{"formula": "tetragonal VTaO4", "sg": "I-4m2, No. 119", "xc": "GGA-PBEsol", "density of states within about 0.2 eV of the Fermi energy [states/eV per atom]": 0.495, "spin polarization P close to the Fermi level [%]": 90.76, "shear modulus (VRH average) [GPa]": 52.52, "E_VRH [GPa]": 143.1, "elastic constant C11 [GPa]": 385.7, "elastic constant C12 [GPa]": 162.6}
{"formula": "NbRuPtAl", "sg": "P4mm", "xc": "LDA", "density of states within about 0.2 eV of the Fermi energy [states/eV per atom]": 0.692, "average vF [10⁵ m/s]": 4.063}
{"formula": "hexagonal AlP2", "sg": "P6/mmm, No. 191", "xc": "r²SCAN", "density of states within about 0.2 eV of the Fermi energy [states/eV per atom]": 0.369, "average vF [10⁵ m/s]": 12.65, "free-carrier plasma energy averaged over all directions [eV]": 11.20, "intraband plasma frequency ωp (E ∥ ab) [eV]": 12.37, "ωp ∥ c [eV]": 8.388, "orientation-averaged ρλ product [10⁻¹⁶ Ω m²]": 5.633}
{"formula": "tetragonal TaNbN", "sg": "P4/nmm, No. 129", "xc": "r²SCAN", "density of states within about 0.2 eV of the Fermi energy [states/eV per atom]": 0.546}
{"formula": "A15 V3Si", "sg": "Pm-3n", "xc": "LDA", "density of states within about 0.2 eV of the Fermi energy [states/eV per atom]": 1.480}
{"formula": "hcp magnesium", "xc": "GGA-PBE", "density of states within about 0.2 eV of the Fermi energy [states/eV per atom]": 0.424, "free-carrier plasma energy averaged over all directions [eV]": 7.822, "intraband plasma frequency ωp (E ∥ ab) [eV]": 7.560, "ωp ∥ c [eV]": 8.323, "orientation-averaged ρλ product [10⁻¹⁶ Ω m²]": 9.503, "product of resistivity and electron mean free path in the ab plane [10⁻¹⁶ Ω m²]": 9.984}
{"formula": "hexagonal close-packed osmium", "case": "(0001)-plane biaxial strain: +1.6%", "xc": "PBEsol+SOC", "density of states within about 0.2 eV of the Fermi energy [states/eV per atom]": 0.619, "average vF [10⁵ m/s]": 7.338}
{"formula": "tetragonal HfNb2N3", "sg": "I4/mmm, No. 139", "case": "using the HfZr2N3 cell parameters", "xc": "optB88-vdW", "density of states within about 0.2 eV of the Fermi energy [states/eV per atom]": 0.400}
{"formula": "tetragonal Os2Al3", "sg": "I4/mmm, No. 139", "xc": "LDA", "density of states within about 0.2 eV of the Fermi energy [states/eV per atom]": 0.380}
{"formula": "rock-salt TiC", "sg": "Fm-3m", "case": "-1.2% biaxial strain in the (001) plane", "xc": "GGA-PBE", "density of states within about 0.2 eV of the Fermi energy [states/eV per atom]": 0.148, "total energy per atom referenced to zero strain [meV atom⁻¹]": 5.454, "half-trace of the in-plane stress tensor (compression negative) [GPa]": -7.365}
{"formula": "bcc niobium", "case": "-3% uniaxial strain parallel to [110]", "xc": "TPSS", "density of states within about 0.2 eV of the Fermi energy [states/eV per atom]": 1.489, "average vF [10⁵ m/s]": 5.608}
{"formula": "NbSiC2", "sg": "R3m", "xc": "WC", "density of states within about 0.2 eV of the Fermi energy [states/eV per atom]": 0.460, "average vF [10⁵ m/s]": 3.406}